First-principles data

DFT-PBEsol gives rhombohedral Hf₂ZnN (#166) ((0001) in-plane biaxial strain of +2.4%, no out-of-plane cell relaxation) a DOS near E_F (about ±0.2 eV) of 0.399 states/eV per atom, an energy relative to the unstrained structure of 19.02 meV atom⁻¹ and a half-trace of the in-plane stress tensor (compression negative) of 8.038 GPa.
WC gives orthorhombic WNi₂ (#71) (+1% biaxial strain parallel to (001)) a DOS near E_F (about ±0.2 eV) of 0.614 states/eV per atom and an average electron speed at the Fermi level of 4.150 10⁵ m/s.
DFT-PBEsol predicts that orthorhombic HfPt (#51) has a DOS near E_F (about ±0.2 eV) of 0.865 states/eV per atom and an average electron speed at the Fermi level of 4.380 10⁵ m/s.
DFT-HSE06 predicts that tetragonal Cr₄Ga (#87) has a DOS near E_F (about ±0.2 eV) of 0.461 states/eV per atom, a G_Hill of 146.6 GPa, a modulus of elasticity (Hill average) of 366.7 GPa, a C11 of 421.6 GPa, a C12 of 156.2 GPa and a C13 of 152.3 GPa.